Simulation summary

r²SCAN+U ΔSCF, scaled to measurement run on ordered Sr0.25Ca0.75O (R-3m) finished: estimated energy of Ce³⁺'s lowest 4f-5d absorption = 2.45 eV
an optimally tuned hybrid with spin-orbit coupling run on Na2AgP (Cmcm) finished: computed band gap = 1.41 eV
r²SCAN run on (114)-oriented BeGeSb2 surface (I-42d) finished: surface energy = 0.75 J/m²
HSE run on Li2Mn3O7 (P-1) finished: computed band gap = 3.56 eV
r²SCAN, with faces that a learned potential relaxed and DFT didn't run on hexagonal Laves phase ZrAl2 finished: formation energy of a 5 nm particle, from slabs that a learned potential relaxed and DFT didn't = -0.354 eV per atom
r²SCAN+rVV10 run on CuCd2InS4 (I-4) finished: formation energy = -0.71 eV per atom
r²SCAN run on (010)-oriented YPd6Hg5 surface (Cmmm) finished: adsorption energy of whole H2S in r2SCAN = -0.47 eV
r²SCAN run on TbRuCu (Imma) finished: bulk modulus = 139 GPa
r²SCAN+U run on K2SrV4O12 (P4/nbm) finished: computed band gap = 3.44 eV
DD-r²SCANH with spin-orbit coupling run on GaO (Imm2) finished: excess of the least direct gap over the band gap by DD-r2SCANH = 0.00 eV
r²SCAN run on (10-14)-oriented Sc2Hf3N4 surface (P-3m1) finished: work function = 2.49 eV
DD-r²SCANH with spin-orbit coupling run on chalcopyrite CuGaS2 (I-42d) finished: computed band gap = 2.29 eV; vs experiment: band gap 2.43 eV